Calculated properties

According to r2SCAN+rVV10, a free-standing (011) slab of nonpolar orthorhombic (Pbcn) ZrO2 with 3 cation layers (indexed on a 5.0 × 5.6 × 5.2 Å cell, bare) (remark: not checked against measurements; the Pbcn crystal isn't quite a minimum; the film left that phase as it relaxed, and what it became depends on the search) has an effective coordination number in cation layer 1 from the surface, averaged over both faces of 4.5 and an effective coordination number in cation layer 2 from the surface, averaged over both faces of 5.5.
At the r2SCAN+rVV10 level, a free-standing (100) film of 6 cation layers cut from monoclinic (P21/c) HfO2 (with 4 H2O taken up on each face per 27 Å² cell) (remark: not checked against measurements) shows an effective coordination number in cation layer 1 from the surface, averaged over both faces of 6.8, an effective coordination number in cation layer 2 from the surface, averaged over both faces of 6.8 and an effective coordination number in cation layer 3 from the surface, averaged over both faces of 6.8.